DFT results

freestanding (001)-oriented tetragonal HfO<sub>2</sub> (P42/nmc) thin film with a thickness of 6 cation layers, NH<sub>3</sub> adsorbed on both surfaces at 1 per 25 Å² each, indexed to lattice parameters 3.6, 3.6 and 5.2 Å
functional: LDA on r2SCAN+rVV10 geometries
remark: not checked against measurements; the film left that phase as it relaxed, and what it became depends on the search; the bare film is only metastable
reaction energy per NH<sub>3</sub> taken up by the bare film (negative if exothermic): -2.095 eV

Pca2_1 ZrO<sub>2</sub> (001) slab in vacuum (3 cation layers), polar along c, each face carrying 2 H<sub>2</sub>O per 27 Å² cell, with 1 H⁺ fewer on the positive face and 1 more on the negative face
functional: one-shot HSE06 on r2SCAN+rVV10 orbitals and geometries
remark: not checked against measurements; the bare film is only metastable
cumulative H<sub>2</sub>O adsorption energy per cell on the initially bare film (negative if energetically favoured): -7.219 eV